| Compound | System | Theory | Remark | Result |
|---|---|---|---|---|
| monoclinic (P21/c) HfO2 with Si on 6.25% of the cation sites | clamped to the polar phase's (001) plane at +2% biaxial strain, in its own lowest orientation, one quasi-random Hf30Si2O64 cell | r2SCAN+rVV10 | - | Born effective charge Z* of Si (average) 4.06 e; Born effective charge Z* of Hf (average) 5.10 e; Born effective charge Z* of O (average) -2.52 e |
| tetragonal P42/nmc Hf0.5Zr0.5O2 with Si substituting 6.25% of the cations | cell and ions relaxed to zero stress, single Hf15Zr15Si2O64 SQS cell | r2SCAN+rVV10 | the tetragonal cell is distorted, and is tetragonal only on average; the cell is held, and may deform if free | Born effective charge Z* of Si (average) 3.88 e; Born effective charge Z* of Hf (average) 5.26 e; Born effective charge Z* of Zr (average) 5.35 e; Born effective charge Z* of O (average) -2.61 e |